DFT results

We ran r2SCAN meta-GGA on cleavage through a sheet of Ge on Si sites in the (111) plane of CoSi2 (space group Fm-3m) (fluorite-type structure, 2.05 Ge per nm² or 1 per 4 primitive cells of the plane, neutral cell, cut between atomic planes 1.53 Å apart, with Si outermost on both sides) (remark: not checked against measurements) and found that its change in the work of rigid separation from the pure host value, per germanium atom is -0.75 eV, its ideal cleavage strength (rigid separation) is 28.6 GPa and its change in peak cohesive stress (σ_max − σ_max,pure)/σ_max,pure is -6.9 %.
When (10-10) cleavage through a layer of substitutional Ge on Al sites in AlN (aluminium nitride) (space group P63mc) (wurtzite phase, Ge areal density 1.62 nm⁻², i.e. 1 per 4 in-plane primitive cells, no net charge, cleavage between atomic layers separated by 1.79 Å, mixed Al/N termination on each side) is calculated with r2SCAN+rVV10 on r2SCAN geometries (remark: not checked against measurements), the change in the work of rigid separation from the pure host value, per germanium atom is -2.79 eV, the maximum traction under rigid separation (estimated at the r2SCAN peak-traction opening) is 39.9 GPa and the relative change in cohesive strength vs. the pure crystal (estimated at the r2SCAN peak-stress separation) is -12.1 %.